Simulation summary

DD-PBE0 on HSE06 geometries run on 4H-silicon carbide, Va(C)-F(C) complex, 4H polytype, charge +2, spin 1/2, on the quasi-cubic site of C and the quasi-cubic site of C, about C1 symmetry, nucleus: Si with 4 C at 1.88 to 1.89 Å, 6.26 Å from the atom with the most spin (remark: the isotropic part lacks core polarization) finished: isotropic HFCC of ²⁹Si = -15.4 MHz, axial component b of the ²⁹Si hyperfine tensor (A∥ = a + 2b) = -2.31 MHz